First-principles data

Q: What does HSE06 give for LaIn2SbTe6 (Pm)?
A: The theoretical E_g^dir is 1.373 eV.

Task: estimate the HSE06 result for intermetallic In₃Sn₂ (P3̄m1).
Answer: bulk modulus B_0 40 GPa

Task: estimate the HISS result for the lutetium gallium aluminum selenide LuGaAl₂Se₆ (R3m).
Answer: theoretical VBM–CBM gap 1.79 eV

Task: estimate the PBEsol result for ZnCd₂HgS₃Se (Pm).
Answer: longitudinal acoustic velocity (polycrystalline average) 3.894 km s⁻¹, S-wave velocity of the polycrystalline material 1.832 km s⁻¹ and elastic Debye temperature θ_D 212.3 K

Task: estimate the GAM result for the magnesium zinc selenide Mg₃Zn₄Se₇ (R3).
Answer: E_f -0.66 eV per atom

Task: estimate the Hartree-Fock result for BSi₂As (I4̄2d) (-0.5% biaxial strain in the (100) plane).
Answer: volume per atom 16.7 Å3/atom

Task: estimate the DD-r²SCANH+SOC result for SrHfO3 (Cmcm) (-1.5% biaxial strain in the (001) plane).
Answer: theoretical VBM–CBM gap 5.72 eV
Measurements on unstrained SrHfO3 (cubic perovskite, Pm-3m) find a band gap of 6.1 eV.

Task: estimate the PBEsol result for PbBe4SSe4 (I-4m2) (on the lattice of CdBe4SSe4).
Answer: theoretical VBM–CBM gap 0.32 eV

Task: estimate the r²SCAN result for the cesium rubidium bromide Cs₃RbBr₄ (Cmmm) (+2% uniaxial strain along [001]) (remark: without LO-TO splitting).
Answer: maximum zone-center phonon frequency (no LO-TO splitting) 87 cm-1

Q: What does DD-RSH-CAM give for Al3P2As (P-4m2) (at 3 GPa)?
A: The theoretical E_g^dir is 2.145 eV.

Q: What does PET-MAD-S 1.6 (machine-learned potential) give for BaCu2SiS4 (I-42m)?
A: The volume per atom is 20.7 Å3/atom.

Task: estimate the r²SCANh+SOC result for CdZn₄Se₄Te (R3m) (at 2 GPa).
Answer: theoretical E_g^dir 0.517 eV

Task: estimate the r²SCAN+rVV10 result for GeHf₃C₃Sn (Pmm2).
Answer: lowest Γ-point phonon frequency excluding acoustic modes (imaginary reported as negative) 35.81 cm-1

Q: What does r²SCAN give for ScAlO3 (R3c)?
A: The m_h* (harmonic average over directions) is 1.129 m_0, the G_VRH is 110.6 GPa, the E_Hill is 279.1 GPa, the elastic stiffness constant C11 is 404.5 GPa and the elastic stiffness constant C12 is 181.9 GPa.
Experimentally, ScAlO3 (perovskite, Pnma) has a shear modulus of 140 GPa (isotropic aggregate).

Q: What does HISS give for Mo2Ru3Ni (P-6m2) (+6.75% shear strain between [11-20] and [1-100])?
A: The DOS within ~0.2 eV of E_F is 0.596 states/eV per atom, the DOS spin polarization near E_F is -3.76 % and the largest on-site spin moment is 0.973 μB.

Q: What does TM give for intermetallic Mg₄AgCu (I422)?
A: The E_f is -0.05 eV per atom.

Q: What does HSE06 give for AuSnSb (P213) (remark: doubtful)?
A: The DOS within ~0.4 eV of E_F is 0.326 states/eV per atom.

Q: What does PBEsol give for intermetallic In₂CuAu (Amm2)?
A: The theoretical density is 10.57 g/cm3, the average nearest-neighbor distance is 2.757 Å and the mean Au-site bond distance (CN = 13) is 2.937 Å.

Q: What does PBEsol give for monoclinic Cu₂GeS₃ (Cc) (+1.5% biaxial strain in the (010) plane) (remark: without LO-TO splitting)?
A: The maximum zone-center phonon frequency (no LO-TO splitting) is 379 cm-1.

Task: estimate the r²SCAN result for intermetallic Zr₃IrCu₂Zn₃ (P6̄2m).
Answer: theoretical density 8.980 g/cm3, average nearest-neighbor distance 2.651 Å, lattice parameter a 7.255 Å, length of lattice vector c 3.201 Å and mean Cu-site bond distance (CN = 9) 2.713 Å

Q: What does r²SCAN give for the sodium terbium oxide NaTbO₂ (I4₁/amd)?
A: The lowest Γ-point phonon frequency excluding acoustic modes (imaginary reported as negative) is 78.89 cm-1.

Task: estimate the AK13 result for the calcium beryllium selenide CaBeSe₂ (I4̄2d).
Answer: m_h* (harmonic average over directions) 0.723 m_0

Task: estimate the PBEsol result for MgZn₂S₂Se (I4̄m2).
Answer: static dielectric constant κ 8.6

Q: What does HSE06 give for NiGe (P4/nmm) (remark: without LO-TO splitting)?
A: The maximum zone-center phonon frequency (no LO-TO splitting) is 279 cm-1.